PET-OMat-S (machine-learned potential) gives Pd4Ni2Pt3 in Fmm2, no. 42 a Voigt–Reuss–Hill shear modulus of 58.97 GPa, a modulus of elasticity (Hill average) of 160.4 GPa, a highest zone-center phonon frequency of the computed cell of 202.0 cm-1, a ΔE_mix vs. I4/mmm Pd4Ni5 and I4/mmm Pd4Pt5 of -20.15 meV atom⁻¹, a ν_VRH of 0.360 and a longitudinal sound velocity vl (polycrystalline) of 4.333 km s⁻¹.
HSE12 gives the (110) surface of La5Zn4Al in P4/mmm (10.4 Å film) a WF of 2.91 eV.
r²SCAN gives neutral C in an interstitial position (C_i) in PtPd2Te6 in P-3m1, no. 164 (calculated in a cell of 36 atoms) a N(E) within ~0.4 eV of EF of 0.419 states/eV per atom.
SevenNet-0 (machine-learned potential) predicts that MgNi5P2 in Immm, no. 71 has a Voigt–Reuss–Hill shear modulus of 42.04 GPa, a modulus of elasticity (Hill average) of 115.8 GPa, a ν_VRH of 0.377, a longitudinal sound velocity vl (polycrystalline) of 5.776 km s⁻¹, a transverse acoustic velocity vT in polycrystalline form of 2.565 km s⁻¹ and a Debye temperature from elastic wave velocities of 373.0 K.
GGA-PBEsol gives HfZrRuRh in F-43m, no. 216 an incompressibility of 196 GPa.
r²SCAN predicts that Ag12In3Au in Fmm2 has a N(E) within ~0.4 eV of EF of 0.277 states/eV per atom and a ΔE_mix vs. Pmmn Ag3In and Pmmn Ag3Au of 0.009 meV atom⁻¹.
r²SCAN gives the (010) surface plane of Cu2CdSiSSe3 in Cm, no. 8 (8.0 Å thick film) an ionization potential of 5.67 eV.
r²SCAN+rVV10 predicts that GeSi5 in P21/m, no. 11 (remark: doubtful: it includes the strain energy of another functional's geometry) has a formation energy of 0.01 eV atom⁻¹.